Simulation summary

(110) orthorhombic PdCs2Sb2 surface (space group Cmcm, #63), top layer Cs, then Sb and Cs, from the bulk band edges / r2SCAN+rVV10 / electron affinity (EA) 1.70 eV
(101) triclinic C3H4KN3OS3 surface (space group P-1, #2), top layer KH, then 2 O, S, H and KC6H6N5S2, from the bulk band edges / r2SCAN+rVV10 / electron affinity (EA) 3.20 eV